Calculated properties

the gas-phase dissociative ionization e⁻ + Hf(OH)4 → Hf(OH)3⁺ + OH + 2 e⁻ by r2SCAN-D4//ωB97X-D3(BJ) (remark: not checked against measurements) -> thermochemical reaction threshold ΔE(0 K) 11.96 eV
one Mo atom on free-standing monolayer 1T-PtS2 with two S vacancies, one in each face and as close as they can be, where it lands by r2SCAN+rVV10 (remark: this method missed its lab check) -> perpendicular distance from the mid-plane of the sheet 1.63 Å
hafnium zirconate (space group No. 7), zirconium vacancy defect, polar orthorhombic phase, Hf and Zr in alternate (001) planes, charge -1, spin 1/2, about C1 symmetry, nucleus: Zr with 7 O at 2.09 to 2.32 Å, 2.98 Å from the atom with the most spin by DD-PBE0 on HSE06 geometries (remark: the state is in doubt; the isotropic part lacks core polarization) -> axial hyperfine parameter b of ⁹¹Zr (defined by A∥ = a + 2b) -4.24 MHz
alpha-Al2O3 (space group R-3c), Na on Al's site, in its lowest form at each charge by DD-r2SCAN (remark: not checked against measurements) -> relaxation volume ΔV_rel of the -1 charge state, Fermi energy at the valence band edge 9.1 Å³, relaxation volume in charge state -1 with the Fermi level at the conduction band minimum 1.0 Å³
hydrogenated amorphous silicon carbonitride (SiCN:H) with 21% H (modelled as Si46N32C26H28), one CH4 molecule, at one cell's bottleneck, in a ring of 10 Si, 4 C and 6 N atoms, centred 1.18 Å from the nearest atom of the undisturbed glass, closest contact H to H 1.65 Å, at the transition state by r2SCAN+rVV10 (remark: the glass is a bond-switching model; for the intact gas, which may also react with the glass) -> harmonic vibrational frequency of the guest's 7th highest mode with the glass atoms frozen 1380 cm^-1, harmonic vibrational frequency of the guest's 8th highest mode with the glass atoms frozen 1340 cm^-1, harmonic vibrational frequency of the guest's 9th highest mode with the glass atoms frozen 1320 cm^-1, harmonic vibrational frequency of the guest's 10th highest mode with the glass atoms frozen 720 cm^-1, harmonic vibrational frequency of the guest's 11th highest mode with the glass atoms frozen 520 cm^-1, harmonic vibrational frequency of the guest's 12th highest mode with the glass atoms frozen 440 cm^-1
hydroxylated monoclinic ZrO2(001), with 7.5 bridging OH per nm² by PBEsol ΔSCF on r2SCAN+rVV10 geometries (remark: its lab check passed, but had no case like this; its calibration, in a metal, may not carry over) -> vacuum-referenced Zr 3d5/2 XPS binding energy of the interior component at a depth of roughly 5 Å (calibrated to a single measured peak) 186.25 eV
amorphous SiO₂ with 4.1 OH/nm², bis(2,4-dimethylpentadienyl)ruthenium adsorbed on a full inhibitor layer of bis(dimethylamino)dimethylsilane (bound by SiMe2(NMe2)2 + H* → SiC4H12N* + C2H7N; 2.1 per nm²), less one molecule per cell,, 1.45 nm² cell by HSE06-D3(BJ)//r2SCAN+rVV10 (remark: not checked against measurements; one patch of a glass that a learned potential made; the reference layer relaxed to a lower form; the slab has a lower form) -> ΔE_ads for the molecularly adsorbed state (negative = stable) -0.86 eV
amorphous In-Ga-Zn oxide (In:Ga:Zn = 3:1:2), O atom (bonded to 4 In; 3.90 Å from the defect) at an O vacancy (charge +2; the missing O was bonded to 2 In and 2 Zn; nearest metals Zn at 2.1 Å, In at 2.4 Å, In at 2.5 Å, Zn at 2.5 Å and In at 3.2 Å) by DFT-r2SCAN (remark: such values missed their lab check; a learned potential made the glass) -> ¹⁷O quadrupolar coupling constant C_Q -3.11 MHz, asymmetry parameter η of the electric field gradient tensor 0.75